Computed values

| Formula | System | Method | Remark | Log10 of the reaction probability per collision from the gas (300 °C, if the layer doesn't block it) |
|---|---|---|---|---|
| the reaction Ru(PhEt)(chd)* → Ru(PhEt)* + chd* on Ru(0001) precovered with 0.6 PhEt per nm² | 1.59 nm² cell, PhEt: ethylbenzene, chd: 1,3-cyclohexadiene | harmonic transition-state theory on RPBE//rev-vdW-DF2 | the barrier may be too high, as the path starts above the reactants' lowest state; may be too fast, as any rise to the separated fragments isn't counted; further bonds break past the saddle | -45.3 |
| MoOCl3* dissociation to MoOCl2* + Cl* on NH/Mo(110) with 10.7 NH species/nm² | surface cell area 1.12 nm² | harmonic transition-state theory on rev-vdW-DF2 | this method missed its lab check on clean surfaces' barriers; the layer rearranges into a higher form than its reference, and a lower one may exist; may be too fast, as any rise to the separated fragments isn't counted | 0.0 |